Calculated properties

1. Hf5 Sn2 in Cmcm: r²SCAN, from the optical spectrum Drude plasma frequency 2.96 eV
2. C3 Hf4 N1 in R-3m: r²SCAN, from the optical spectrum Drude plasma frequency 4.75 eV
3. Al3 Au1 Nb2 in P4/mmm: r²SCAN, from the optical spectrum Drude plasma frequency 4.47 eV
4. Mg4 Zr3 in R-3m: r²SCAN, from the optical spectrum Drude plasma frequency 3.83 eV
5. Au6 Bi2 Ca1 in P3m1: r²SCAN, from the optical spectrum Drude plasma frequency 2.26 eV
6. Ge6 Y5 in Cmmm: r²SCAN, from the optical spectrum Drude plasma frequency 3.26 eV
7. Hg5 Pb1 in Pmmn: r²SCAN+rVV10, from the optical spectrum Drude plasma frequency 6.38 eV
8. Ti5Sn3O in P63/mcm: r²SCAN, from the optical spectrum Drude plasma frequency 2.38 eV
9. Ti5CuGa3 in P63/mcm: r²SCAN, from the optical spectrum Drude plasma frequency 2.16 eV
10. CrB-type ScSi in Cmcm: r²SCAN, from the optical spectrum Drude plasma frequency 4.00 eV
11. BaSc2O2 in I4/mmm: r²SCAN+rVV10, from the optical spectrum Drude plasma frequency 1.81 eV
12. G-phase Hf$_6$Co$_{16}$Ge$_7$: r²SCAN, from the optical spectrum Drude plasma frequency 1.95 eV
13. C2 Hf3 N1 in Immm, wavelength: 555, thickness: 200: PBEsol, from the optical spectrum Drude plasma frequency 5.73 eV
14. Au2 Si2 Sm1 in I4/mmm: r²SCAN, from the optical spectrum Drude plasma frequency 5.15 eV
15. A15 Ti$_3$Ir: r²SCAN, from the optical spectrum Drude plasma frequency 3.28 eV
16. Al2 Co3 Si1 in P4/mmm: r²SCAN, from the optical spectrum Drude plasma frequency 4.93 eV
17. Al1 Fe3 Tb2 in R-3m: r²SCAN, from the optical spectrum Drude plasma frequency 1.87 eV
18. Au1 La2 Rh1 in P2$_1$/m: r²SCAN, from the optical spectrum Drude plasma frequency 3.84 eV
19. O2 Pb1 Y2 in I4/mmm: r²SCAN+rVV10, from the optical spectrum Drude plasma frequency 4.99 eV
20. LiCa2Ga3 in Cm: r²SCAN, from the optical spectrum Drude plasma frequency 3.84 eV
21. Co1 Cu1 Sc2 Sn2 in P3m1: r²SCAN+rVV10, from the optical spectrum Drude plasma frequency 2.09 eV
22. orthorhombic Ti$_3$Sn: r²SCAN+rVV10, from the optical spectrum Drude plasma frequency 1.83 eV
23. orthorhombic nickel germanide: r²SCAN+rVV10, from the optical spectrum Drude plasma frequency 5.20 eV
24. Mg5Zn6 in Cmmm: r²SCAN, from the optical spectrum Drude plasma frequency 6.82 eV
25. Zr4AlC3 in P63/mmc: r²SCAN, from the optical spectrum Drude plasma frequency 3.09 eV
26. Au2 Ca1 In1 in P6$_3$/mmc, wavelength: 633, thickness: 10: r²SCAN, from the optical spectrum Drude plasma frequency 5.60 eV
27. ScZrRhSi2 in C2/m: r²SCAN, from the optical spectrum Drude plasma frequency 2.71 eV
28. B2 indium monotelluride: r²SCAN+rVV10, from the optical spectrum Drude plasma frequency 6.50 eV
29. Cu3 Te4 Ti1 in P-43m: r²SCAN+rVV10, from the optical spectrum Drude plasma frequency 2.42 eV
30. Mn3Fe2Si3 in P63/mcm: r²SCAN, from the optical spectrum Drude plasma frequency 3.36 eV
31. Al10 Re2 Th1 in Cmcm: r²SCAN, from the optical spectrum Drude plasma frequency 2.25 eV
32. Ga1 Sc4 Zn3 in R-3m: r²SCAN, from the optical spectrum Drude plasma frequency 3.61 eV